Calculated properties

According to r2SCAN+rVV10, the band of the Si-O stretch of OH bonded to Hf and Si (mixed with the torsion of OH bonded to Si; 2 modes per cell) at the reacting site before the step Hf-O-H* + ZrCl4 → Hf-O-ZrCl3* + HCl (earlier: HfCl4 binds at O-H and loses Cl as HCl, then H2O replaces the grafted group's Cl with OH, releasing HCl (three times)) on low-cristobalite SiO$_2$(101) (single-silanol coverage: 4.9 nm⁻²) (1.6 nm² supercell) (remark: such values missed their lab check in r2SCAN+rVV10) has a harmonic wavenumber (intensity-weighted mean) of 843 cm-1 and a harmonic wavenumber with D in place of H of 779 cm-1.
According to HSE06 ΔSCF on r2SCAN geometries, a vacancy–Ge defect pair (V$_{O}$–Ge$_{Y}$) in cubic yttrium(III) oxide (charge +1, on the Y site with 6 O at 2.25 to 2.33 Å, atom: Ge with 3 O at 1.92 to 1.96 Å, part of the defect) (remark: such values missed their lab check) has a core-level Ge 2p binding-energy shift (relative to Ge on Y's site at charge +1) of -1.37 eV.
According to LDA on rescaled PBEsol geometries, the (7 5 $\bar{1}$)-oriented surface of Rh (metallic rhodium) (Fm$\bar{3}$m) (off-cut from (110), not reconstructed) (remark: not checked against measurements) has a work function of 4.98 eV.
At the G0W0@ωB97X-D3(BJ)//ωB97X-D3(BJ) level, gaseous TeHI (name: hydridoiodotellurium) shows a binding energy of occupied level 1 (counted from the highest, with levels of like energy grouped) of 8.4 eV.
At the HSE06 hybrid DFT level, interstitial O in amorphous In2O3 (mean over 8 sites with 4 In around the defect's anion) (remark: a learned potential made the glass; not checked against measurements; it may sooner change its charge at most sites; a lower hop is often missed) shows a lowest single-hop barrier (charge -2, the spare oxide ion moves on) of 0.98 eV.
At the HSE06-D3(BJ) on r2SCAN+rVV10 geometries level, 1L-GaSe on polar 1L-Al$_2$Se$_3$ (α-In$_2$Se$_3$ type) (1×1 on 1×1 unit cells, mismatch taken up by the polar layer, its dipole directed away from GaSe, which is on the side with sixfold coordination) (remark: not checked against measurements) shows an electrostatic potential step (vacuum above minus below) of -1.968 V.
According to r2SCAN on r2SCAN+rVV10 geometries, a Cl atom (bonded to W; Cl-W 2.27 Å; one of 2 alike) of intact adsorbed WCl5 on half-monolayer (2×1) phase of O in triply coordinated sites on Mo(110) (surface coverage 0.89 nm⁻²) (remark: partly dissociated, with a bond stretched by over 18%; at best metastable, as a reacted form is lower) has a Bader charge of Cl (ground state) of -0.47 e and a range of the initial-state Cl 2p3/2 shifts over the like atoms (highest less lowest) of 0.24 eV.
At the r2SCAN meta-GGA level, interstitial Cl in amorphous In-Ga-Zn-O with an In:Ga:Zn atomic ratio of 2:1:1 (at a site where it relaxes in charge state -1 to a chloride ion with one Cl–Zn bond of 2.30 Å and two Cl–In bonds of 2.74 and 2.85 Å, Fermi level at the CBM, relative to ½Cl$_2$) (remark: a learned potential made the glass; not checked against measurements; one site in one model; includes a lasting rearrangement of the glass) shows a formation energy (charge -1) of -1.61 eV.
At the r2SCAN meta-GGA level, interfacial Ru in Mo(110)/bcc Ta(110) matched in a coincidence cell (areal solute density 1/0.63 nm⁻², commensurate 9:8 surface cells, θ = 19.5°, ε(Ta) = 1.1%, 1.1%) (remark: not checked against measurements; an idealized interface, with no sites tried inside the Ta; an atom of the conductor has entered the other material) shows a free-surface segregation energy from a substitutional site in bulk Mo (negative if bound) (solute on the Mo fracture surface) of -1.30 eV.
At the harmonic transition-state theory on rev-vdW-DF2 level, dissociation of adsorbed HCHO into CH$_2$* and O* on Al-terminated Ni$_2$Al$_3$(10$\bar{1}$1) (remark: this method missed its lab check on barriers) shows a log10 of the forward rate constant in s⁻¹ (200 °C) of 5.1, a log10 of the forward rate constant in s⁻¹ (300 °C) of 6.6, a log10 of the forward rate constant in s⁻¹ (400 °C) of 7.7, a log10 of the backward rate constant in s⁻¹ (300 °C, per site at unit coverages) of -8.7 and a log10 of the reaction probability per collision from the gas (300 °C) of 0.0.
According to TASK on r2SCAN geometries, the P-4m2 phase of InAlP$_2$ with tin substituted for 3.12% of its aluminum atoms (3.4×10²⁰ dopants per cm³) (neutral dopants arranged periodically in an ordered alloy, fixed undoped r2SCAN cell, without spin-orbit interaction) (remark: not checked against measurements; other states lie between the host-like edges; the band edge that is followed isn't the host's outermost in this method) has a calculated change in the band gap on doping (between the host-like band edges) of -0.008 eV.
At the ωB97M-V//ωB97X-D3(BJ) level, the product adduct of the vapor-phase abstraction step Pt(CH$_3$)$_2$(CO)$_2$ + O → Pt(CH$_2$)(CH$_3$)(CO)$_2$ + OH (2S+1 = 3) (remark: not checked against measurements) shows an enthalpy at 298 K relative to the separated reactants of -56.9 kJ/mol.
According to ωB97M-V/SMD//B3LYP-D4 with no outer waters, [Au(C$_3$H$_2$O$_4$)(OH)(H$_2$O)](aq) (square planar, singlet, ligand bound by 2 carboxyl O; ligand, in any protonation state: malonate) has an intrinsic atomic orbital charge on Au of 1.50 e, an intrinsic atomic orbital charge on the malonate ligand of -1.23 e, an intrinsic atomic orbital charge on the water ligand of 0.24 e, an intrinsic atomic orbital charge on the hydroxide ligand of -0.51 e and an intrinsic atomic orbital charge on the most positive H of 0.465 e.
At the HSE06-D3//r2SCAN+rVV10 level, SiHCl$_3$ on clean hexagonal La$_2$O$_3$(0001) (molecular adsorbate, areal density 0.83 nm⁻²) (remark: not checked against measurements; at best metastable, as a reacted form is lower in r2SCAN+rVV10) shows an adsorption energy (negative if bound) of -1.95 eV.
At the r2SCAN+rVV10 level, the etch step (*GeH)(*Si)2Si(OH) + H2O(g) → (*Si)2Si(OH)2 + *GeH2 (H2O breaking the Si-Ge dimer bond) on (100)-oriented Si$_{0.5}$Ge$_{0.5}$ with a 2×1 surface whose dimer atoms each carry one H (initial d(Si–O) = 1.66 Å, d(Si–Si) = 2.35 and 2.36 Å, d(Si–Ge) = 2.47 Å at the reacting Si, 2.47 Å bond cleaved, 1.22 nm² supercell) (remark: one random arrangement of the alloy) shows a zero-point correction to the activation barrier (from the adsorbed state) of -0.01 eV.
According to r2SCAN meta-GGA, interstitial V at the perfect screw dislocation in Si (elemental silicon) (Fd$\bar{3}$m) (Burgers vector 1/2⟨110⟩, line along ⟨110⟩, core structure: glide set, reconstructed with a double period, one defect per 15.4 Å of line) (remark: this method missed its lab check; the clean core has a lower form, which was corrected for) has a binding energy to the dislocation (positive if they attract, Fermi level 0.21 eV above the valence band) of 0.41 eV and a binding energy to the dislocation (positive if they attract, Fermi level 0.57 eV above the valence band) of 0.69 eV.